We ran HSE06 on ScZrMn4 (space group No. 216) (remark: doubtful) and found that its bulk modulus is 71 GPa.